fluorinated α-Al₂O₃(0001) with 10.2 F/nm², ligand transfer F* + GaCl3 → Cl* + GaFCl2, which hands Cl to a top Al atom (originally bonded to 2 O and 2 F), surface area of 1.37 nm² per cell by HSE06-D3(BJ)//r2SCAN+rVV10 (remark: not checked against measurements; the starting site has a lower form) => energy of the deepest minimum found relative to the separated reactants -1.25 eV, reaction energy from the most strongly bound state found to the separated products 1.76 eV
α-AlF₃(011̄2) + 1 AlF₃, ligand transfer F* + AlH(CH3)2 → H* + AlF(CH3)2, which hands H to the added Al atom (originally bonded to 5 F), surface area of 1.92 nm² per cell by RPBE//r2SCAN+rVV10 (remark: not checked against measurements) => energy of the deepest minimum found relative to the separated reactants -1.91 eV, reaction energy from the most strongly bound state found to the separated products 1.62 eV
amorphous form of HfF₄, ligand transfer F* + TiCl4 → Cl* + TiFCl3, which hands Cl to a top Hf atom (originally bonded to 6 F), surface area of 1.39 nm² per cell by ωB97M-V//r2SCAN+rVV10 (remark: not checked against measurements; one site of one small amorphous model) => energy of the deepest minimum found relative to the separated reactants -1.13 eV, reaction energy from the most strongly bound state found to the separated products 1.07 eV
InF₃ (011̄2) surface, ligand transfer F* + SiBr4 → Br* + SiFBr3, which hands Br to a top In atom (originally bonded to 6 F), surface area of 1.17 nm² per cell by HSE06-D3(BJ)//r2SCAN+rVV10 (remark: not checked against measurements) => energy of the deepest minimum found relative to the separated reactants -1.62 eV, reaction energy from the most strongly bound state found to the separated products 0.56 eV
GaF3(01-12) at its fivefold site, ligand transfer F* + AlCl3 → Cl* + AlFCl2, which hands Cl to a top Ga atom (originally bonded to 5 F), 2.01 nm² cell by RPBE//r2SCAN+rVV10 (remark: not checked against measurements) => energy of the deepest minimum found relative to the separated reactants -1.70 eV
fluorinated wurtzite ZnO(10-10), with 11.9 F per nm², ligand transfer F* + SiBr(CH3)3 → Br* + SiF(CH3)3, which hands Br to a top Zn atom (originally bonded to 4 F and 1 O), 1.34 nm² cell by RPBE//r2SCAN+rVV10 (remark: not checked against measurements; the surface is metastable, as it has a lower form) => energy of the deepest minimum found relative to the separated reactants -0.51 eV, reaction energy from the most strongly bound state found to the separated products -0.34 eV
ScF3(100) at its fivefold site, ligand transfer F* + HBr → Br* + HF, which hands Br to a top Sc atom (originally bonded to 5 F), 1.62 nm² cell by HSE06-D3(BJ)//r2SCAN+rVV10 (remark: not checked against measurements) => energy of the deepest minimum found relative to the separated reactants -1.33 eV, reaction energy from the most strongly bound state found to the separated products 1.25 eV
LaF₃ (0001) surface, ligand transfer F* + BCl3 → Cl* + BFCl2, which hands Cl to a top La atom (originally bonded to 9 F; already with 1 Cl in place of as many F), surface area of 1.33 nm² per cell by r2SCAN+rVV10 (remark: not checked against measurements) => energy of the deepest minimum found relative to the separated reactants -2.01 eV
a-HfO₂ with an areal fluorine density of 6.7×10¹⁴ cm⁻², ligand transfer F* + SiHCl(CH3)2 → Cl* + SiHF(CH3)2, which hands Cl to a top Hf atom (originally bonded to 5 F and 1 O), surface area of 1.19 nm² per cell by HSE06-D3(BJ)//r2SCAN+rVV10 (remark: not checked against measurements; one patch of a glass that a learned potential made; the surface is metastable, as it has a lower form) => energy of the deepest minimum found relative to the separated reactants -1.35 eV, reaction energy from the most strongly bound state found to the separated products 1.19 eV